At the r2SCAN level, FrRuF6 (R-3m) shows a lowest zone-centre optic mode frequency (negative when imaginary) of -33.80 cm-1.